formula & symmetry & system & theory & BE relative to E$_F$ [eV] & core-level shift [eV] & initial-state component of the XPS chemical shift [eV] & final-state contribution to the core-level shift [eV] \\
\hline
antifluorite Rh$_2$P & - & rhodium 3d core state, reference: rhodium, in space group 225 & DFT (r2SCAN) & 307.18 & -0.02 & -0.33 & 0.31 \\
GdRh$_2$B$_2$C & I4/mmm & rhodium 3d core state, reference: rhodium, in space group 225 & DFT (r2SCAN) & 306.83 & -0.37 & -0.77 & 0.40 \\
Cr$_2$B$_3$ & Cmcm & boron 1s core state, reference: ZrB2, in space group 191 & DFT (r2SCAN) & 187.68 & -0.22 & -0.01 & -0.21 \\
Hf$_5$Al$_3$N & P6$_3$/mcm & hafnium 4f core state, reference: hafnium, in space group 194 & DFT (r2SCAN) & 14.00 & -0.20 & -0.28 & 0.08 \\
Cr5B3 & I4/mcm & B 1s core level, reference: ZrB2, in space group 191 & DFT (r2SCAN) & 187.37 & -0.53 & -0.30 & -0.23 \\
L12 TiPd3 & Pm-3m & Ti 2p core level, reference: titanium, in space group 194 & DFT (r2SCAN) & 455.15 & 1.35 & 1.73 & -0.38 \\
Ta$_3$B$_4$ & Immm & boron 1s core state, reference: ZrB2, in space group 191 & DFT (r2SCAN) & 188.59 & 0.69 & 0.79 & -0.09 \\
Zr$_3$O$_2$ & R$\bar{3}$c & zirconium 3d core state, reference: zirconium, in space group 194 & DFT (r2SCAN) & 179.52 & 0.72 & 0.56 & 0.16 \\